Task: estimate the HSE06+D3(BJ)//r²SCAN+rVV10 result for an isolated Re atom adsorbed on diamond(111) capped by a full monolayer of H, one per top C atom (remark: the same calculation in r2SCAN+rVV10 missed its lab check on metal adatoms; the adatom is metastable, as it's lower once it enters or rearranges the surface; it has partly or wholly broken a bond of the surface).
Answer: ΔE_ads from the free atom (negative = exothermic) -0.443 eV

Task: estimate the RPBE result for a single Bi adatom on bare cubic TaN(100), distorted (remark: the same calculation in r2SCAN+rVV10 missed its lab check on metal adatoms; a soft, vacancy-free slab, unlike the real crystal).
Answer: ΔE_ads from the free atom (negative = exothermic) -2.110 eV

Q: What does rev-vdW-DF2 give for a single Ag adatom on clean ZrN(100) (remark: the same calculation in r2SCAN+rVV10 missed its lab check on metal adatoms; the program warned about an electronic state)?
A: The ΔE_ads from the free atom (negative = exothermic) is -1.971 eV.

Q: What does RPBE give for a single W adatom on a coherently strained Ir bilayer on a substrate of Ru(0001) (remark: the same calculation in r2SCAN+rVV10 missed its lab check on metal adatoms; the added element's arrangement is assumed)?
A: The ΔE_ads from the free atom (negative = exothermic) is -6.609 eV.

Q: What does PBEsol give for a single Ag adatom on monolayer h-BN under 3% of biaxial tension (remark: the same calculation in r2SCAN+rVV10 missed its lab check on metal adatoms)?
A: The ΔE_ads from the free atom (negative = exothermic) is -0.178 eV.

Task: estimate the rev-vdW-DF2 result for C on 1L 1T-SnS2 (one adsorbed atom) (remark: not checked against measurements; the adatom is metastable, as it's lower once it enters or rearranges the surface).
Answer: ΔE_ads from the free atom (negative = exothermic) -4.694 eV

Task: estimate the r²SCAN+rVV10 result for an antimony adatom on palladium (100) (remark: not checked against measurements; the slab's magnetism may be an artefact).
Answer: ΔE_ads from the free atom (negative = exothermic) -5.334 eV

Q: What does PBEsol give for a single Ni adatom on Zr(0001) (remark: the same calculation in r2SCAN+rVV10 missed its lab check on metal adatoms; the adatom is metastable, as it's lower once it enters or rearranges the surface)?
A: The ΔE_ads from the free atom (negative = exothermic) is -5.498 eV.

Q: What does RPBE give for an individual Ni adatom on Rh(111) at +3% (tensile) in-plane biaxial strain (remark: the same calculation in r2SCAN+rVV10 missed its lab check on metal adatoms)?
A: The ΔE_ads from the free atom (negative = exothermic) is -3.280 eV.

Q: What does r²SCAN+rVV10 give for a chromium adatom on aluminum (100) (remark: this method missed its lab check on metal adatoms)?
A: The ΔE_ads from the free atom (negative = exothermic) is -2.539 eV.

Q: What does r²SCAN+rVV10 give for B on 1L 1T-HfS2 (one adsorbed atom) (remark: not checked against measurements; may depend on the cell and k-mesh)?
A: The ΔE_ads from the free atom (negative = exothermic) is -3.047 eV.

Q: What does RPBE give for an isolated Ni adatom on Au(111) under 1.5% biaxial compressive strain (remark: the same calculation in r2SCAN+rVV10 missed its lab check on metal adatoms)?
A: The ΔE_ads from the free atom (negative = exothermic) is -2.459 eV.

Task: estimate the r²SCAN+rVV10 result for an isolated Co adatom on Cu(111) whose top layer contains Ga at a fraction of 1/4 (remark: this method missed its lab check on metal adatoms; the added element's arrangement is assumed).
Answer: ΔE_ads from the free atom (negative = exothermic) -3.050 eV

Q: What does rev-vdW-DF2 give for an isolated Ga adatom on Cl-terminated Si(100)-(2×1) (one Cl per dimer atom) (remark: the same calculation in r2SCAN+rVV10 missed its lab check on metal adatoms)?
A: The ΔE_ads from the free atom (negative = exothermic) is -1.722 eV.

Q: What does r²SCAN+rVV10 give for Zn on 1L 1T-ZrS2 (one adsorbed atom) (remark: this method missed its lab check on metal adatoms; may depend on the cell and k-mesh)?
A: The ΔE_ads from the free atom (negative = exothermic) is -0.371 eV.

Task: estimate the PBEsol result for a zinc adatom on iridium (111) (remark: the same calculation in r2SCAN+rVV10 missed its lab check on metal adatoms).
Answer: ΔE_ads from the free atom (negative = exothermic) -1.942 eV

Task: estimate the r²SCAN+rVV10 result for a single B adatom on Re(0001) (remark: not checked against measurements).
Answer: ΔE_ads from the free atom (negative = exothermic) -6.419 eV

Q: What does PBEsol give for a single Y adatom on Ag(111) (remark: the same calculation in r2SCAN+rVV10 missed its lab check on metal adatoms)?
A: The ΔE_ads from the free atom (negative = exothermic) is -3.633 eV.

Task: estimate the PBEsol result for a single Re adatom on one-layer WS2 (remark: the same calculation in r2SCAN+rVV10 missed its lab check on metal adatoms; the adatom is metastable, as it's lower once it enters or rearranges the surface).
Answer: ΔE_ads from the free atom (negative = exothermic) -2.019 eV

Task: estimate the r²SCAN+rVV10 result for a single Hf adatom on bare MgO(100) (remark: this method missed its lab check on metal adatoms).
Answer: ΔE_ads from the free atom (negative = exothermic) -2.151 eV

Q: What does PBEsol give for a single Co adatom on I-covered Pt(111) (θ_I = 0.25 ML) (remark: the same calculation in r2SCAN+rVV10 missed its lab check on metal adatoms; the adatom is metastable, as it's lower once it enters or rearranges the surface; the added element's arrangement is assumed)?
A: The ΔE_ads from the free atom (negative = exothermic) is -4.964 eV.

Q: What does r²SCAN+rVV10 give for a lead adatom on niobium (110) (remark: this method missed its lab check on metal adatoms)?
A: The ΔE_ads from the free atom (negative = exothermic) is -3.825 eV.

Task: estimate the r²SCAN+rVV10 result for a gold adatom on iron (100) (remark: this method missed its lab check on metal adatoms).
Answer: ΔE_ads from the free atom (negative = exothermic) -4.096 eV

Task: estimate the rev-vdW-DF2 result for a single Zr adatom on one-layer MoSe2 (remark: the same calculation in r2SCAN+rVV10 missed its lab check on metal adatoms; a closer site of lower spin may have been missed; the adatom is metastable, as it's lower once it enters or rearranges the surface).
Answer: ΔE_ads from the free atom (negative = exothermic) -2.576 eV

Q: What does rev-vdW-DF2 give for a single Ta adatom on clean InP(110) (remark: the same calculation in r2SCAN+rVV10 missed its lab check on metal adatoms; the adatom is metastable, as it's lower once it enters or rearranges the surface; it lies within the top layers, so is no ordinary adatom)?
A: The ΔE_ads from the free atom (negative = exothermic) is -6.073 eV.

Q: What does rev-vdW-DF2 give for a single Sn adatom on bare CoSi2(111), ending in a Si-Co-Si trilayer (remark: the same calculation in r2SCAN+rVV10 missed its lab check on metal adatoms)?
A: The ΔE_ads from the free atom (negative = exothermic) is -4.367 eV.

Task: estimate the r²SCAN+rVV10 result for a single Co adatom on a coherently strained Ag bilayer on a substrate of Mo(110) (remark: this method missed its lab check on metal adatoms; a lower site may have been missed; the added element's arrangement is assumed).
Answer: ΔE_ads from the free atom (negative = exothermic) -2.906 eV

Task: estimate the RPBE result for a single Na atom adsorbed on the pristine β-Mo2N(001) surface (remark: the same calculation in r2SCAN+rVV10 missed its lab check on metal adatoms).
Answer: ΔE_ads from the free atom (negative = exothermic) -1.275 eV

Q: What does PBEsol give for a single Sb adatom on bare InAs(110) (remark: not checked against measurements)?
A: The ΔE_ads from the free atom (negative = exothermic) is -2.122 eV.

Q: What does rev-vdW-DF2 give for a single F adatom on clean NiAl(110) (remark: not checked against measurements)?
A: The ΔE_ads from the free atom (negative = exothermic) is -4.867 eV.

Task: estimate the r²SCAN+rVV10 result for an individual Co adatom on Ti(0001) at +3% (tensile) in-plane biaxial strain (remark: this method missed its lab check on metal adatoms; the adatom is metastable, as it's lower once it enters or rearranges the surface; functionals disagree on its spin).
Answer: ΔE_ads from the free atom (negative = exothermic) -4.008 eV

Task: estimate the RPBE result for a single Ag adatom on W(100) (remark: the same calculation in r2SCAN+rVV10 missed its lab check on metal adatoms).
Answer: ΔE_ads from the free atom (negative = exothermic) -2.548 eV